| formula | symmetry | case | functional | remark | result |
|---|---|---|---|---|---|
| amorphous In-Ga-Zn oxide (In:Ga:Zn = 4:1:1) | - | Ga atom (neighbours O at 1.88, 1.90, 1.92 and 1.96 Å; H at 1.79 Å; nearest metal In at 3.11 Å; 1.79 Å from the defect) at an O vacancy holding one H (charge +1; as H on metal; the missing O was bonded to 2 In, 1 Ga and 1 Zn; nearest metals Ga at 2.0 Å, Zn at 2.2 Å, In at 2.4 Å, In at 2.6 Å and In at 2.8 Å) | LAK on r²SCAN geometries | such values missed their lab check; a learned potential made the glass; the sign means little, as η is near 1 | quadrupole coupling C_Q of ⁷¹Ga -10.4 MHz; field-gradient asymmetry η 0.99 |
| process CHBr₃(g) + e⁻ → CHBr₂(g) + Br⁺(g) + 2e⁻ | - | - | CCSD(T)//ωB97X-D3(BJ) | - | thermochemical threshold energy at 0 K 14.20 eV |
| CoCp2 adsorbed on amorphous Al2O3 with 7.2 OH per nm² | - | coverage 0.90 per nm², intact | r²SCAN+rVV10 | one small patch, and a learned potential made the glass; the surface is metastable, as it has a lower form | net Bader charge on the adsorbate 0.02 e; vacuum level shift on adsorption -0.19 eV; magnitude of the adsorbate's Hirshfeld spin moment 1.00 μB |
| bare monoclinic HfO2(001) | - | ordered monolayer of the phosphonic acid C4H11O3P (R-PO(OH)2 → RPO3H* + H*, R = butyl, H* on a surface anion), 2.53 molecules per nm², 2 per cell | rev-vdW-DF2 | protons moved, so the layer isn't quite the equation's product; includes a rearrangement of the surface | number of gauche bonds in the tails 0 per cell; mean number of bonds to the surface 4 per molecule; mean bond length from the molecule's O to the surface's Hf 2.25 Å |
| gaseous SnMe2F2 | - | name: difluorodimethyltin | B2GP-PLYP-D3(BJ)//ωB97X-D3(BJ) | not checked against measurements | vertical ionization energy 10.94 eV; adiabatic ionization energy 10.12 eV; adiabatic electron affinity 0.55 eV; anion vertical detachment energy 2.44 eV |
| diamond cubic silicon | - | B_Si–Bi_Si complex, charge 0, atom: Si with 3 Si at 2.34 Å and 1 Bi at 2.64 Å, 2.6 Å from the defect | PBEsol ΔSCF on r²SCAN geometries | such values missed their lab check; one k-point can split like atoms by about 0.3 eV; the frozen core may make Si's shifts 10 to 20% too large | core-level Si 2p binding-energy shift (relative to the perfect crystal) 0.13 eV |
| tantalum | Im3̄m | in uniaxial strain normal to (110), lateral lattice held | RPBE | past the first instability in r2SCAN | true tensile stress (at 9% tensile strain) 18.8 GPa; true tensile stress (at 12% tensile strain) 22.4 GPa; true tensile stress (at 15% tensile strain) 25.4 GPa; true tensile stress (at 18% tensile strain) 27.9 GPa; true tensile stress (at 21% tensile strain) 29.9 GPa; true tensile stress (at 24% tensile strain) 31.3 GPa |
| gas-phase dissociative electron attachment e⁻ + SnH3(iPr) → SnH2(iPr) + H⁻ | - | - | CCSD(T)//ωB97X-D3(BJ) | not checked against measurements | thermochemical threshold energy at 0 K 2.50 eV |
| lone Cu adatom on an Ni-doped Cu(111) surface (1/4 of top-layer sites substituted) | - | - | transition-state theory on r²SCAN+rVV10 | not checked against measurements; the added element's arrangement is assumed | rate per path of hopping in the easiest direction (25 °C) 8.7e+08 s⁻¹; rate per path of hopping in the easiest direction (100 °C) 4.1e+09 s⁻¹; rate per path of hopping in the easiest direction (250 °C) 2.4e+10 s⁻¹; rate per path of hopping in the easiest direction (400 °C) 6.4e+10 s⁻¹ |
| gas-phase dissociative ionization e⁻ + SiMe2(OMe)2 → SiMe2(OMe)⁺ + OCH3 + 2 e⁻ | - | - | B2GP-PLYP-D3(BJ)//ωB97X-D3(BJ) | not checked against measurements | thermochemical threshold energy at 0 K 11.09 eV |
| reaction Mo(N(CH3)2)4(g) + 3 (CH3)3CNH2(g) → Mo(s) + 3 CH3C(CH2)CH3(g) + HN(CH3)2(g) + 6 HCN(g) + 10 H2(g) | - | - | rev-vdW-DF2 | this method missed its lab check, putting depositions too far uphill | electronic reaction energy 14.03 eV; reaction free energy with each gas at 1 bar (200 °C) 0.58 eV; reaction free energy with each gas at 1 bar (300 °C) -1.67 eV; reaction free energy with each gas at 1 bar (400 °C) -3.94 eV |
| clean C54-TiSi₂(001) | - | inhibitor layer of acetic acid (bound by AcOH → C2H3O2* + H*), 1.57 nm² cell | optB88-vdW//r²SCAN+rVV10 | r2SCAN+rVV10 missed its lab check on layers' densities and losses; the slab has a lower form | saturation coverage (until sites run out or further molecules gain over 1.5 eV less than the first) 3.8 molecules per nm² |
| OH-terminated amorphous TiO₂ (4.1 OH nm⁻²) | - | H2 adsorbed on a full inhibitor layer of ethanol (bound by EtOH + OH* → C2H5O* + H2O; 4.1 per nm²), 1.46 nm² cell | transition-state theory on ωB97M-V//r²SCAN+rVV10 | r2SCAN+rVV10 missed its lab check on layers' densities and losses; one patch of a glass that a learned potential made | Arrhenius activation energy of molecular desorption (250 °C) 0.02 eV; log10 of the rate constant of molecular desorption in s⁻¹ (150 °C) 12.5; log10 of the rate constant of molecular desorption in s⁻¹ (250 °C) 12.5; log10 of the rate constant of molecular desorption in s⁻¹ (350 °C) 12.5; log10 of the rate constant of molecular desorption in s⁻¹ (450 °C) 12.5 |
| gaseous GaF3(PMe3)⁻ | - | doublet, in loosely held pieces, anion of: trifluoro(trimethylphosphine)gallium | ωB97X-D3(BJ) | - | shortest Ga-F distance 1.826 Å; Ga-P distance 4.770 Å |
| *CH₃C(CH)CH₂ + *O → *CH₂C(CH)CH₂ + *OH on Ru(101̄5) | - | - | rev-vdW-DF2 | not checked against measurements | reaction energy (each species adsorbed separately) -0.25 eV |
| (110)-stacked superlattice of perovskite-structured SrTiO₃ and BaTiO₃ | - | 1 and 1 cation planes in turn, stress-free, space group Pm | r²SCAN+rVV10 | not checked against measurements | largest displacement of O from its ideal site 0.04 Å |
| OH-terminated amorphous SiO₂ (4.1 OH nm⁻²) | - | reaction ethanedithiol → C2H5S2* + H* (by S-H scission, opening one of the surface's Si-O bonds; ethanedithiol = 1,2-ethanedithiol), 1.45 nm² cell | HSE06-D3(BJ)//r²SCAN+rVV10 | not checked against measurements; one patch of a glass that a learned potential made; the slab has a lower form | reaction energy (from the separated reactants to the adsorbed products) -0.66 eV |
| antipolar orthorhombic (Pbca) HfO₂ co-doped with 12.5 cat.% Sc and 12.5 cat.% Nb | - | stress-free, one quasi-random Hf24Sc4Nb4O64 cell | DFT (PBEsol) | not checked against measurements | shortest edge of the pseudocubic cell 4.964 Å; middle edge of the pseudocubic cell 5.028 Å; longest edge of the pseudocubic cell 5.196 Å |
| body-centered cubic lithium | - | averaged over orientations, single crystal with fully diffuse surfaces | r²SCAN + a Boltzmann size-effect model | - | thin-film resistivity at 295 K (5 nm thick) 20.5 μΩ cm; thin-film resistivity at 295 K (10 nm thick) 15.5 μΩ cm; thin-film resistivity at 295 K (20 nm thick) 12.7 μΩ cm; thin-film resistivity at 295 K (50 nm thick) 11.0 μΩ cm |
| bixbyite In2O3 | Ia-3 | Fe on In's site, charge 0, spin 5/2, on the In site with 6 O at a mean 2.19 Å, about C2 symmetry, nucleus: O with 3 In at 2.12 to 2.19 Å and 1 Fe at 2.16 Å, 2.16 Å from the atom with the most spin, mean of 2 alike | r²SCAN on HSE06 geometries | - | quadrupole coupling eQVzz/h of ¹⁷O 1.18 MHz; net spin on the atom (in its Voronoi cell) 0.091 electrons |
| CF₄/m-ZrO₂(1̄11) (clean surface) | - | coverage 0.75 per nm², intact | r²SCAN+rVV10 | - | shortest bond from adsorbate F to surface Zr 2.67 Å; largest change in C-F bond length on adsorption 0.018 Å |
| substitutional H on an O site (H_O) in low-density amorphous InGaZnO₄ (5.53 g/cm³) | - | charge 0, with H bonded to Ga at 1.54 Å, and 2.76 Å from the nearest O | DFT (r2SCAN) | a learned potential made the glass | Bader charge of H -0.36 e |
| the gas-phase dissociative ionization e⁻ + CHF2CH2 → C2H3F⁺ + F + 2 e⁻ | - | parent molecule: 2,2-difluoroethyl radical | PBE0-D3(BJ)//ωB97X-D3(BJ) | not checked against measurements | thermochemical threshold energy at 0 K 12.42 eV |
| a-MoO₃ (4.1 OH/nm², model of Mo native oxide) vs. a-HfO₂ (6.7 OH/nm²) | - | initial uptake of MoO2Cl2 with no inhibitor, precursor at 10 Pa | transition-state theory on HSE06-D3(BJ)//r²SCAN+rVV10 (no better than guessing on published processes) | r2SCAN+rVV10 missed its lab check on sticking probabilities; first steps on ideal surfaces, not a film's selectivity; one patch of a glass that a learned potential made; the limits are for a further step that takes 1 s or no time; this approach missed its lab check on selectivity; uptake on oxidised Mo is rough | lower limit of log10 of the uptake rate on oxidised Mo over that on HfO2 (250 °C) -7.9; lower limit of log10 of the uptake rate on oxidised Mo over that on HfO2 (400 °C) -7.1; lower limit of log10 of the uptake rate on oxidised Mo over that on HfO2 (550 °C) -6.5; upper limit of log10 of the uptake rate on oxidised Mo over that on HfO2 (250 °C) -2.8; upper limit of log10 of the uptake rate on oxidised Mo over that on HfO2 (400 °C) -3.1; upper limit of log10 of the uptake rate on oxidised Mo over that on HfO2 (550 °C) -3.3 |
| gas-phase dissociative electron attachment e⁻ + GaBr3(SMe2) → GaBr2(SMe2) + Br⁻ | - | - | ωB97M-V//ωB97X-D3(BJ) | not checked against measurements | thermochemical threshold energy at 0 K 0.45 eV |
| amorphous In-Ga oxide (In:Ga = 3:1) | - | O atom (bonded to 3 In and 1 Ga at 1.81 to 2.55 Å), defect-free, quenched sample 1 | LAK on r²SCAN geometries | such values missed their lab check; a learned potential made the glass | quadrupole coupling C_Q of ¹⁷O 3.78 MHz |
| pre-reaction adduct of NH₃ with the OSiH₂OSiH₂ ring en route to NH₂SiH₂OSiH₂OH in the gas phase | - | singlet; second reactant: a molecular model of a siloxane ring of two Si; surface modeled: silica | ωB97X-D3(BJ) | - | H-N distance (bond that the reaction breaks) 1.02 Å; H-N Mayer bond order (bond that the reaction breaks) 0.98; Si-O distance (bond that the reaction breaks) 1.70 Å; Si-O Mayer bond order (bond that the reaction breaks) 0.99; H-O distance (bond that the reaction forms) 2.66 Å; H-O Mayer bond order (bond that the reaction forms) 0.00 |
| gas-phase reaction Ru(nacnac)2 → Ru(nacnac) + nacnac | - | nacnac: N,N'-dimethyl-2,4-pentanediiminato | r²SCAN-D4//PBE0-D3(BJ) | not checked against measurements; a ground state's spin is unsure | bond dissociation enthalpy at 298 K 421.9 kJ/mol |
| amorphous Si3N4 with 4.3 NH2 and 4.3 NH per nm², carrying the product of Mo(CO)6 → Mo(CO)5* + CO | - | reaction Mo(CO)5* + H2 → Mo(CO)4(H2)* + CO, 1.16 nm² cell | r²SCAN+rVV10 | its edge-sharing tetrahedra may be unusually reactive; one patch of a glass that a learned potential made; the slab has a lower form | length of the new Mo-H bond in the product 2.00 Å |
| wurtzite AlN with Ca replacing Al at the 180° domain wall on (213̄0) | - | an IDB* with a kink every 2½ cells, whose step moves those kinks, charge -1, one defect per 82 Å² of wall | HSE06 on r²SCAN+rVV10 geometries | not checked against measurements; uncorrected for its images' field, which can attract the wall | binding energy to the wall (positive if they attract) 0.134 eV; size of its energy difference between the two domains 0.000 eV |
| dissociation of adsorbed SiBr₄ into SiBr₃* and Br* on Si-terminated Mo₃Si(110) | - | - | harmonic transition-state theory on optB88-vdW//rev-vdW-DF2 | the same calculation in rev-vdW-DF2 missed its lab check on barriers; DFT didn't follow the whole path | log10 of the forward rate constant in s⁻¹ (200 °C) 11.5; log10 of the forward rate constant in s⁻¹ (300 °C) 11.7; log10 of the forward rate constant in s⁻¹ (400 °C) 11.9; log10 of the backward rate constant in s⁻¹ (300 °C, per site at unit coverages) -2.4; log10 of the reaction probability per collision from the gas (300 °C) 0.0 |
| interstitial C atom at the asymmetrical (3 4̄ 0)/(2 1̄1 10) boundary of a Σ75 (52.2°) bicrystal of CsCl-type NiAl | - | site ranked 77 of 108 from the most stable by a learned potential, 0.81 solute atoms per nm² | DFT (r2SCAN) | may depend on the cell's size | shortest C-Ni distance 1.82 Å; Voronoi volume of the C solute 7.7 Å³ |